{"compound": "one K interstitial in porous carbon-doped oxide (SiCOH) with a methyl-to-Si ratio of 2/3", "system": "E_F − E_VBM = E_g/2", "method": "PBEsol on r²SCAN geometries", "remark": "not checked against measurements; the glass is a bond-switching model", "lowest-energy charge state [e]": 1}
{"compound": "diamond (carbon)", "system": "defect pair of interstitial carbon and a substitutional arsenic atom, charge 0, Cs symmetry, local vibrational mode: the 3rd highest of 4 found about its light atoms", "method": "DFT-r2SCAN", "remark": "the defect's name may not fit its relaxed structure; the defect has a further local mode, which wasn't calculated", "fractional contribution of the defect's carbon atom to the kinetic energy of the mode": 0.27, "largest single-atom fractional contribution to the kinetic energy of the mode among 3 nearby carbon atoms": 0.20, "E_kin(atom)/E_kin(mode) for one C at 1.44 Å from the defect C": 0.13, "fraction of the mode's kinetic energy on a nearby C atom (2nd largest contribution among 3 such atoms)": 0.13, "E_kin(atom)/E_kin(mode) for one C at 1.45 Å from the defect C": 0.10, "mode kinetic energy fraction on the 3rd-largest contributor of 3 nearby C atoms": 0.08}
{"compound": "an adlayer of NH on Al-terminated γ-TiAl(110)", "system": "1.37 nm² cell", "method": "rev-vdW-DF2", "remark": "not checked against measurements; the surface itself rearranges; lies above a mixture of thinner and denser layers in rev-vdW-DF2", "adsorbate formation energy averaged over the layer, 11.0 nm⁻², with chemical potentials set by NH3(g) and H2(g) [eV]": -0.89}
{"compound": "a Si dangling bond (backed by three Si) with added O near the interface of HfO2 on Si(001)", "system": "0.6 Å into the Si from interface 1, the upper (001) face of Si against HfO2", "method": "HISS", "remark": "one site in one model; the site was built around H, so may be tight; a lower structure may be missing; the passivant also bonds to other atoms; not checked against measurements", "reaction energy ΔE for passivation with a reservoir of O2 molecules (Fermi level in the middle of the silicon band gap, negative when exothermic) [eV]": -3.43, "passivation reaction energy (negative if exothermic) from H2O, releasing H2 (Fermi level at mid-gap of Si) [eV]": -0.67}